USrRa<sub>4</sub>O<sub>8</sub> (P1) by r²SCAN -> net magnetic moment μ 0.00 μB per atom
CsRh3PbSe2 (R-3m) by r²SCAN -> net magnetic moment μ 0.00 μB per atom
W<sub>2</sub>NaO<sub>6</sub> (P4/mmm) by HSE06 -> net magnetic moment μ 0.00 μB per atom
TlK<sub>5</sub>O<sub>4</sub> (Pmmn) by r²SCAN -> net magnetic moment μ 0.00 μB per atom
FeLa<sub>2</sub>RbTe<sub>5</sub> (I4/mcm) by GGA-PBE -> net magnetic moment μ 0.00 μB per atom
Rb<sub>2</sub>SiAs<sub>2</sub> (Ibam) by HSEsol -> net magnetic moment μ 0.00 μB per atom
AgFeBr4 (I-4) by r²SCAN+rVV10 -> net magnetic moment μ 0.00 μB per atom
GaAlN2 (P3m1) by HSE06 -> net magnetic moment μ 0.00 μB per atom